Simulation summary

compound; space group; system; functional; remark; result
alpha-quartz silica; -; defect pair of a hafnium dopant on a silicon site and a zirconium dopant on a silicon site, charge -1, spin 1/2, about C1 symmetry, nucleus: O with 1 Si at 1.58 Å and 1 Hf at 1.95 Å, 3.7 Å from the atom with the most spin; r2SCAN on HSE06 geometries; "a lower, rearranged state exists; in a test radical the isotropic part was over 25% off the all-electron value"; "isotropic ¹⁷O hyperfine constant A_iso -30.2 MHz; A_dip(¹⁷O) (A∥ = A_iso + 2A_dip) -2.88 MHz"
monoclinic zirconia; P2₁/c, No. 14; defect pair of a magnesium dopant on a zirconium site and an oxygen vacancy, charge -1, spin 1/2, on the O site with 3 Zr at a mean 2.09 Å, about C1 symmetry, nucleus: O with 4 Zr at 2.12 to 2.27 Å, 4.95 Å from the atom with the most spin; DD-PBE0 on HSE06 geometries; -; "isotropic ¹⁷O hyperfine constant A_iso -6.48 MHz; A_dip(¹⁷O) (A∥ = A_iso + 2A_dip) -1.14 MHz; ∫(ρ↑ − ρ↓) dV over the atom's Voronoi cell 0.009 electrons"
rutile GeO2; P42/mnm; Al on Ge's site next to Si on Ge's site, charge 0, spin 1/2, about Cs symmetry, nucleus: O with 2 Ge at 1.85 to 1.87 Å and 1 Al at 1.91 Å, 2.7 Å from the atom with the most spin, mean of 2 alike; DD-PBE0 on HSE06 geometries; -; "isotropic ¹⁷O hyperfine constant A_iso -4.52 MHz; A_dip(¹⁷O) (A∥ = A_iso + 2A_dip) -4.71 MHz; ¹⁷O nuclear quadrupole coupling e²Qq/h 6.87 MHz; ∫(ρ↑ − ρ↓) dV over the atom's Voronoi cell 0.024 electrons"
ordered Hf₀.₅Zr₀.₅O₂; Pc, No. 7; defect pair of a carbon dopant on an oxygen site and a lanthanum dopant on a hafnium site, polar orthorhombic phase, Hf and Zr in alternate (001) planes, charge 0, spin 1/2, on the O site with 2 Hf and 2 Zr at a mean 2.19 Å, about C1 symmetry, nucleus: O with 2 Hf at 2.02 to 2.23 Å and 1 Zr at 2.14 Å, 2.83 Å from the atom with the most spin; PBEsol on HSE06 geometries; this charge is never the stable one; "isotropic ¹⁷O hyperfine constant A_iso -5.60 MHz; A_dip(¹⁷O) (A∥ = A_iso + 2A_dip) -3.86 MHz; ¹⁷O nuclear quadrupole coupling e²Qq/h 1.47 MHz; ∫(ρ↑ − ρ↓) dV over the atom's Voronoi cell 0.030 electrons"
MgO; Fm-3m; B on Mg's site next to B on Mg's site, charge +1, spin 1/2, about C2 symmetry, nucleus: O with 1 B at 1.49 Å and 5 Mg at 2.10 to 2.41 Å, 1.49 Å from the atom with the most spin, mean of 2 alike; HSE06; this charge is never the stable one; "isotropic ¹⁷O hyperfine constant A_iso -24.1 MHz; A_dip(¹⁷O) (A∥ = A_iso + 2A_dip) -10.6 MHz; ¹⁷O nuclear quadrupole coupling e²Qq/h -4.51 MHz; electric field gradient asymmetry parameter 0.19; ∫(ρ↑ − ρ↓) dV over the atom's Voronoi cell 0.059 electrons; spin-up minus spin-down s occupation in the atom's PAW sphere 0.003 electrons"
monoclinic hafnium oxide; -; defect pair of a tin dopant on a hafnium site and nitrogen at an interstitial site, charge 0, spin 1/2, about C1 symmetry, nucleus: O with 4 Hf at 2.13 to 2.28 Å, 3.59 Å from the atom with the most spin; HSE06; -; "isotropic ¹⁷O hyperfine constant A_iso -4.37 MHz; A_dip(¹⁷O) (A∥ = A_iso + 2A_dip) -1.44 MHz; ¹⁷O nuclear quadrupole coupling e²Qq/h -1.09 MHz; electric field gradient asymmetry parameter 0.36; ∫(ρ↑ − ρ↓) dV over the atom's Voronoi cell 0.007 electrons; spin-up minus spin-down s occupation in the atom's PAW sphere 0.001 electrons"
α-Al2O3; R-3c; Os on Al's site, charge +3, spin 1, about C1 symmetry, nucleus: O with 3 Al at 1.92 to 2.13 Å and 1 Os at 1.96 Å, 1.96 Å from the atom with the most spin; PBEsol on HSE06 geometries; -; "isotropic ¹⁷O hyperfine constant A_iso -1.71 MHz; A_dip(¹⁷O) (A∥ = A_iso + 2A_dip) 3.96 MHz; ¹⁷O nuclear quadrupole coupling e²Qq/h -3.16 MHz; ∫(ρ↑ − ρ↓) dV over the atom's Voronoi cell 0.099 electrons"
β-gallium oxide; C2/m, No. 12; defect pair of a beryllium dopant on a gallium site and a sulfur dopant on an oxygen site, charge 0, spin 1/2, on the Ga site with 4 O at a mean 1.84 Å and the O site with 3 Ga at a mean 1.91 Å, about Cs symmetry, nucleus: O with 1 Be at 1.61 Å and 2 Ga at 1.84 to 1.93 Å, 2.81 Å from the atom with the most spin, mean of 2 alike; DD-PBE0 on HSE06 geometries; this charge is never the stable one; "isotropic ¹⁷O hyperfine constant A_iso -10.8 MHz; A_dip(¹⁷O) (A∥ = A_iso + 2A_dip) -7.85 MHz; ¹⁷O nuclear quadrupole coupling e²Qq/h 5.33 MHz; ∫(ρ↑ − ρ↓) dV over the atom's Voronoi cell 0.045 electrons"